Computed values

* amorphous gallium-zinc oxide (1:5 Ga:Zn), Zn atom (neighbours O at 1.98, 2.00 and 2.06 Å; H at 1.67 Å; nearest metal Zn at 2.88 Å; 1.67 Å from the defect) at an O vacancy holding one H (charge -1; as H on metal; the missing O was bonded to 1 Ga and 2 Zn; nearest metals Zn at 1.8 Å, Zn at 2.1 Å, Zn at 2.7 Å, Zn at 2.7 Å and Ga at 2.9 Å): r2SCAN (remark: such values missed their lab check; a learned potential made the glass; metals trap two of the electrons, and in HSE06 such forms are almost never as stable as charge +1) C_Q(⁶⁷Zn) 10.8 MHz, quadrupolar asymmetry 0.63
* Si (silicon), Ta interstitial (Taᵢ): DD-RSH-CAM (remark: a lower state may be missing; spin-orbit coupling matters here, and is left out; less sure for a partly filled d or f shell; this method missed its lab check) trap level E_t − E_v (0/−) 0.95 eV, trap depth E_c − E_t (0/−) 0.14 eV [experiment: Si (Fd-3m): defect level below the conduction band 0.22 eV (for Ta, acceptor, interstitial), defect level below the conduction band 0.22 eV (for Ta, acceptor, probably interstitial)]
* reaction Rh(hfac)(CO)2* + O* → Rh(CO)2* + CF3C(O)2CHC(CF3)O* on Rh(111), hfac: hexafluoroacetylacetonate: rev-vdW-DF2 (remark: the saddle is only one stage's, and another may be higher; DFT didn't follow the whole path) TS Rh···O distance (bond cleavage) 2.18 Å, length of the forming C-O bond in the transition state 1.38 Å, magnitude of the imaginary vibrational wavenumber at the saddle point, slab kept rigid 61 cm-1, net adsorbate charge at the transition state from Bader analysis -1.58 e, ZPE correction to E_a,fwd 0.00 eV
* the reaction CH3CH2CH2* → CH3CHCH2* + H* on Si-terminated C49-TiSi2(021) (axes a < c < b): rev-vdW-DF2 (remark: this method missed its lab check) activation energy from the adsorbed reactant 1.50 eV
* polar o-phase of HfO₂ (space group Pca2_1) doped with Mo at 6.25% of cation sites and charge-balanced by vacancies on 3.12% of cation sites, stress-free, one quasi-random Hf29Mo2O64 cell, uniform polarization reversal through the tetragonal structure: LDA (remark: not checked against measurements; the tetragonal structure is distorted) activation barrier for ferroelectric switching 72.8 meV per formula unit, relative energy of the reversed state (initial state = 0, dopants not redistributed) 4.3 meV per formula unit, switched charge density along c divided by two (P_s) 57.5 μC/cm2
* clean adatom-covered Ge(111)-(2×2) surface, reaction SiHCl3(g) → SiHCl2* + Cl* (dissociative adsorption; SiHCl2 goes to the Ge adatom and Cl to the Ge rest atom) at an adatom and the nearest rest atom (bare Ge and bare Ge), 1.66 nm² cell: HSE06-D3(BJ)//r2SCAN+rVV10 (remark: r2SCAN+rVV10 missed its lab check on barriers) activation energy with respect to the adsorbed reactant 1.38 eV, E_TS relative to separated reactants 0.75 eV, reverse barrier height E_b,rev 1.81 eV, overall energy barrier (largest rise from any state to a later one) 1.38 eV
* HCl/β-Ga₂O₃(010) (reconstructed, initially bare, HCl coverage 5.1 nm⁻²), removal of one surface atom as H2O(g), 1.37 nm² cell: r2SCAN+rVV10 (remark: not checked against measurements; a rebuilt layer, which a real surface needn't reach; an upper bound) energy of removal at the most favourable site found, using surface ligands where any are needed 2.51 eV
* β-silicon nitride (P6₃/m), Os atom occupying a Si lattice site (Os_Si), net spin 1 μB at charge -3 and 2 μB at charge -4: r2SCAN (remark: one charge is never the lowest (negative U); the spin is unsure; an unsure charge correction; this method missed its lab check) trap level E_t − E_v (3−/4−) 4.14 eV, trap depth E_c − E_t (3−/4−) 0.85 eV
* gaseous Ge(CH2tBu)Cl3, name: trichloro(neopentyl)germane: ωB97X-D3(BJ) center–ligand internuclear distance R(Ge–C) 1.934 Å, center–ligand internuclear distance R(Ge–Cl) 2.134 Å, narrowest C–Ge–Cl angle 108 deg, largest carbon–germanium–chlorine bond angle 117 deg, ∠Cl–Ge–Cl 106 deg
* amorphous Al2O3 with 7.2 OH per nm², reaction [C6H6N]* + MoO2Br2 → Br* + [C6H6N]MoO2Br at a full inhibitor layer of aniline (bound by aniline + OH* → C6H6N* + H2O; 4.5 per nm²), 1.11 nm² cell, gas at 10 Pa: transition-state theory on HSE06-D3(BJ)//r2SCAN+rVV10 (remark: not checked against measurements; from a constrained structure, not a true saddle; one patch of a glass that a learned potential made; the slab has a lower form; the top may be a constrained point on the way into the layer; with estimated vibrations) E_a(from adsorbed state, 400 °C) in the Arrhenius rate law 1.41 eV, log10 k_fwd (k_fwd in s⁻¹, adsorbed reactant) at 400 °C 1.6, log10 of the fraction of impinging molecules that react at 400 °C -13.9
* free pair of neutral zirconium and antimony atoms, lowest electronic state found: scalar-relativistic r2SCAN ε_HOMO(R = 1.4 Å) -4.10 eV, ε_HOMO(R = 1.5 Å) -3.62 eV, ε_HOMO(R = 1.6 Å) -3.58 eV, ε_HOMO(R = 1.8 Å) -3.86 eV, ε_HOMO(R = 2 Å) -4.29 eV, ε_HOMO(R = 2.2 Å) -4.46 eV
* the aqueous reaction CH3C(O)OOH + Si(OH)(PH2)(SiH3)2 → CH3COOH + Si(OH)(PH2)(SiH3)(OSiH3), undissociated molecules at 1 mol/L in pure water, no explicit solvent: LC-ωPBE-D3(BJ)/SMD//B3LYP-D4 (remark: checked against only a few measurements) ΔG_rxn at 25 °C -518.4 kJ mol⁻¹
* electron ionization of gaseous SiF(NH₂)₂ with neutral loss of SiF(NH₂) to leave NH₂⁺ and 2 free electrons: ωB97M-V//ωB97X-D3(BJ) (remark: not checked against measurements) thermochemical threshold at 0 K 13.44 eV
* polar o-phase (Pca21) ZrO₂ (101) film with 8 layers of metal ions and vacuum on both sides, polar axis c, at -1.5% biaxial strain, bare, faces named by its polarization as cut: r2SCAN+rVV10 (remark: not checked against measurements; the film left that phase as it relaxed, and what it became depends on the search) cation layer 1–2 spacing (numbering from the +P face) 1.582 Å, cation layer 2–3 spacing (numbering from the +P face) 1.970 Å, cation layer 3–4 spacing (numbering from the +P face) 1.848 Å, cation layer 4–5 spacing (numbering from the +P face) 1.816 Å, cation layer 5–6 spacing (numbering from the +P face) 1.847 Å, cation layer 6–7 spacing (numbering from the +P face) 1.971 Å
* Hf(NEtMe)4 adsorbed on amorphous HfO2 with 6.7 OH per nm², coverage 0.42 per nm², intact: RPBE-D3//r2SCAN+rVV10 (remark: not checked against measurements; partly dissociated, with a bond stretched by over 18%; one small patch, and a learned potential made the glass; at best metastable, as a reacted form is lower in r2SCAN+rVV10) electronic adsorption energy ΔE_ads, exothermic negative -1.57 eV
* 4H-silicon carbide (P6₃mc), Rh interstitial (Rhᵢ), net spin 2 μB at charge +1 and 1 μB at charge 0, in a metastable form at charge +1: DD-r2SCAN (remark: such values missed their lab check) vertical PL energy, conduction band electron captured by the defect at q = +1 1.78 eV, vertical photoionisation energy for electron release from charge state 0 3.00 eV, vertical luminescence energy for valence-band hole capture, initial defect charge 0 0.50 eV, Franck-Condon photoionization energy for hole release from charge +1 1.73 eV
* bare (001) face of tetragonal-phase SrTiO₃, terminated by a TiO₂ plane, etch step COF2(g) → COF (on 1 O and 1 Ti) + F (on 1 Ti) (COF2 breaking its C-F bond), 1.21 nm² cell: ωB97M-V//r2SCAN+rVV10 (remark: not checked against measurements) reaction energy referenced to the separated reactants -3.04 eV
* orthorhombic CoPZr (Pnma), r2SCAN structure, axes b < a < c: r2SCAN ballistic conductance per unit area across the (001) plane 0.0582 ×10¹⁵ S/m², ballistic conductance per unit area across the (100) plane 0.0463 ×10¹⁵ S/m², ballistic conductance per unit area across the (010) plane 0.0730 ×10¹⁵ S/m², ballistic conductance per unit area across the (110) plane 0.0681 ×10¹⁵ S/m², ballistic conductance per unit area across the (101) plane 0.0554 ×10¹⁵ S/m², ballistic conductance per unit area across the (011) plane 0.0706 ×10¹⁵ S/m²
* gas-phase reaction HfF4(OMe2) → HfF4 + Me2O: ωB97M-V//PBE0-D3(BJ) (remark: not checked against measurements) bond strength as the dissociation enthalpy at T = 298 K 88.3 kJ mol⁻¹, reaction free energy at 298 K and 1 bar 46 kJ mol⁻¹, reaction free energy at 500 K and 1 bar 16 kJ mol⁻¹, reaction free energy at 700 K and 1 bar -14 kJ mol⁻¹
* gas-phase reaction between MoO₂Cl₂ and SiCl₃ yielding MoO₂Cl and SiCl₄ by abstraction: transition-state theory with Eckart tunneling on ωB97M-V//ωB97X-D3(BJ) (remark: not checked against measurements; overstated, as the saddle lies below the reactants) decadic logarithm of the reaction rate constant in cm³ per molecule per second at 100 °C in the high-pressure limit -14.7, decadic logarithm of the reaction rate constant in cm³ per molecule per second at 200 °C in the high-pressure limit -14.8, decadic logarithm of the reaction rate constant in cm³ per molecule per second at 300 °C in the high-pressure limit -14.9, decadic logarithm of the reaction rate constant in cm³ per molecule per second at 400 °C in the high-pressure limit -15.0
* gas-phase dissociative electron attachment e⁻ + 4-MeC6H4NH2 → C6H6N (SMILES Nc1cc[c]cc1) + CH3⁻, parent molecule: 4-methylaniline: ωB97M-V//ωB97X-D3(BJ) (remark: not checked against measurements) thermochemical threshold at 0 K 4.43 eV
* zinc-blende SiC (3C, F-43m) with 3.12% Sn substitution on the C sublattice (1.5×10²¹ dopants/cm³), periodic array of neutral dopants, at the undoped r2SCAN lattice, no spin-orbit coupling: TASK on r2SCAN geometries (remark: not checked against measurements) energy of the lowest split conduction-band-edge level in the doped crystal relative to the undoped edge -0.370 eV, unfolded spectral weight of the lowest component of the split conduction band minimum 31 %, doping-induced energy shift of the second level from the bottom of the split CB edge manifold 0.127 eV, spectral weight of the second-lowest level of the split conduction band edge 65 %
* bare (0001) face of cobalt, reaction MoO2Cl2 → MoO2Cl* + Cl* at a full inhibitor layer of acetylacetone (enol) (bound by Hacac → C5H7O2* + ½ H2; 2.7 per nm²), 1.47 nm² cell: r2SCAN+rVV10 (remark: not checked against measurements; the top may be a constrained point on the way into the layer) E_TS relative to the separated reactants -0.18 eV
* free pair of neutral carbon and silver atoms, lowest electronic state found, head-on collision, by centre-of-mass energy: scalar-relativistic r2SCAN (remark: not checked against measurements) distance of closest approach at 1 eV 1.499 Å, distance of closest approach at 3 eV 1.411 Å, distance of closest approach at 10 eV 1.244 Å, distance of closest approach at 30 eV 1.043 Å, distance of closest approach at 100 eV 0.812 Å, distance of closest approach at 300 eV 0.620 Å